PET-OMat-S (machine-learned potential) gives HfZr2N3 [No. 164] a bulk modulus of 241 GPa. PBE gives the (100) surface of stishovite (SiO2) [P42/mnm] (10.6 Å film) a surface energy of 0.98 J/m2. In experiments on SiO2 (amorphous), the mean surface energy is 0.27 J/m² (surface enthalpy). PBE gives K2S [No. 225] a shear modulus (Hill average) of 9.63 GPa, a Young's modulus (Hill average) of 24.59 GPa, an elastic constant C11 of 34.07 GPa, an elastic constant C12 of 10.44 GPa, an elastic constant C44 of 8.40 GPa and a Poisson's ratio (Hill average) of 0.276. r2SCAN gives the h-MgO (0001) surface (10.6 Å thick film) (remark: doubtful: it includes the strain energy of another functional's geometry) a surface energy of 1.02 J/m2. When MgO (phase not stated) is measured, the surface energy is 1.2 J/m² (single crystal, 77 K, approximate mean effective surface energy to initiate cleavage, pre-cracked and tested at -196 C, double-cantilever beam cleavage).